Simulation summary

When the (221) facet of monoclinic Ca$_{2}$MgCu$_{2}$ in C2/c is calculated with r²SCAN, the work function is 3.18 eV.
When tetragonal BaCuTeF in P4/nmm is calculated with r²SCAN, the formation energy is -2.15 eV/atom.
When the ($\bar{1}$11) facet of triclinic CaMg$_{8}$Zn$_{15}$S$_{24}$ in P1 is calculated with r²SCAN, the surface energy is 0.51 J/m2.
We ran r²SCAN on tetragonal Mn$_{2}$Co$_{5}$SiB$_{2}$ in P4/mbm and found that its net magnetic moment is 0.97 μB/atom.
When TbTi4N6 in Cmcm, #63 is calculated with r²SCAN, the formation energy is -1.83 eV/atom.
When the (100) surface of ZrTi2Ge in P42/n is calculated with r²SCAN, the work function is 3.56 eV.
We ran r²SCAN on a neutral O vacancy in triclinic CuWO4 in P-1 and found that its change of the net moment by a vacancy is 1.33 μB.
When triclinic Sr$_{16}$Mn$_{7}$GeMo$_{8}$O$_{48}$ in P$\bar{1}$ is calculated with r2SCAN+U, the shear modulus is 60 GPa and the Young's modulus is 156 GPa.
We ran r²SCAN on a carbon interstitial in orthorhombic SrMg$_{5}$Ge$_{2}$ in Immm and found that its binding energy of one added C atom is -1.11 eV, its volume that one added C atom takes up is 6.2 Å³ and its change of the cell's net moment with one C atom added is 0.00 μB.
We ran r²SCAN on tetragonal TmPtCuSi$_{2}$ in I$\bar{4}$m2 and found that its density is 10.04 g/cm³, its energy above competing phases is 3 meV/atom and its states at Fermi level is 0.30 per eV per atom.
When the (001) facet of tetragonal Sc$_{4}$TiN$_{5}$ in I4/mmm is calculated with r²SCAN, the surface energy is 1.34 J/m2.
When monoclinic CeAgP$_{4}$O$_{12}$ in P2$_{1}$/c is calculated with r2SCAN+U (remark: the magnetic order is undecided), the largest atomic moment is 0.95 μB, the magnetisation is 0.05 T and the lead of parallel spins over the best other order is 0.0 meV per magnetic atom.
We ran r²SCAN on the (0001) facet of trigonal LaMgNi$_{2}$Sn$_{2}$ in P$\bar{3}$m1 and found that its adsorption energy of whole NH3 in r2SCAN is -0.85 eV.
We ran r²SCAN on orthorhombic Sc$_{3}$AsS$_{2}$ in Immm and found that its density is 4.06 g/cm³, its energy above competing phases is 6 meV/atom, its cohesive energy is 5.42 eV/atom and its states at Fermi level is 0.46 per eV per atom.
We ran G0W0@r2SCAN on diopside (CaMgSi2O6) in C2/c and found that its electrons' onset of fast impact ionisation by G0W0 is 14.0 eV, its holes' onset of fast impact ionisation by G0W0 is 17.2 eV, its lifetime of electrons 15 eV above the conduction bottom by G0W0 is 4.83 fs and its computed band gap by G0W0, as the ionisation rates use it is 8.54 eV.
When the (11$\bar{2}$0) facet of rhombohedral Co$_{4}$Ga$_{3}$Ge in R$\bar{3}$m is calculated with PET-MAD, the adsorption energy of whole CH4 by a learned potential, which relaxed the structures is -0.13 eV.